Calculated properties

According to GGA-PBEsol, a substitutional molybdenum impurity at the chromium site (Mo_Cr) in Cr2Mn3V (space group No. 123) (1 in 8) has a substitution energy E_sub of 0.33 eV. At the r2SCAN meta-GGA level, the (001) surface plane of Mg3MoN3 (space group No. 63) (8.9 Å film) shows a mean NN distance of 2.008 angstrom, a slab thickness between the outermost nuclei of 6.904 angstrom and a minimum nearest-neighbour distance of 1.851 angstrom. According to DFT-LDA, the (110) surface plane of half-Heusler MgPdSb (space group No. 216) (19.9 Å film) has an electronic DOS in a window of about ±0.2 eV centered on the Fermi energy of 0.443 states/eV per atom. At the WC level, AsB2P (space group No. 115) shows a computed bandgap of 0.95 eV. According to vdW-DF2, a substitutional zinc impurity at the indium site (ZnIn) (site 1 of 4) in As2In4NP (space group No. 6) (1 in 16) has a substitution energy E_sub of 0.08 eV. According to r²SCAN+rVV10, a neutral Re-on-Se antisite (site 1 of 4) in NbW2ReSe8 (space group Imm2) (24-atom cell) has a computed maximum gap around the Fermi energy of 0.348 eV and a computed HOMO-LUMO energy gap ΔEHL of 0.348 eV. At the r2SCAN meta-GGA level, a substitutional barium impurity at the rubidium site (BaRb) in F6Rb2Rh (space group No. 164) (1 in 6) shows a lattice parameter a of 5.868 angstrom, a cell length c of 4.715 angstrom, an average bond length at the dopant site (12 nearest neighbors) of 2.870 angstrom and a change in cell volume per atom of -2.885 %. According to r²SCAN+rVV10, a 2D form of MnNi2S6 (space group No. 12) (1 layer) has a net magnetization of 0.33 Bohr magnetons per atom.